First-principles data

crystal & space group & theory & magnetic moment per atom [μB/atom] \\
\hline
Ir7 Lu1 & Fm-3m & r2SCAN & 0.00 \\
PbS3 & P21/m & r2SCAN+rVV10 & 0.00 \\